BeAl10O16 (space group R3m) by DFT (r2SCAN) => net magnetic moment μ 0.0 Bohr magnetons per atom
HfGeS3 (space group Pnma) by DFT (r2SCAN) => net magnetic moment μ 0.0 Bohr magnetons per atom
IrTe5 (space group P-3m1, No. 164) by vdW-DF-cx => net magnetic moment μ 0.0 Bohr magnetons per atom
cubic Li3Bi (space group Fm-3m) by r²SCAN+rVV10 => net magnetic moment μ 0.0 Bohr magnetons per atom
TlCuZn2As2S6 (space group I222) by DFT (r2SCAN) => net magnetic moment μ 0.0 Bohr magnetons per atom
BaLaLuTiO6 (space group Pc, No. 7) by DFT (r2SCAN) => net magnetic moment μ 0.0 Bohr magnetons per atom
RbKNi4Co2O12 (space group C2/m, No. 12) by r²SCAN+U => net magnetic moment μ 0.0 Bohr magnetons per atom
Be4Al7CrO16 (space group Pm) by r²SCAN+U => net magnetic moment μ 0.0 Bohr magnetons per atom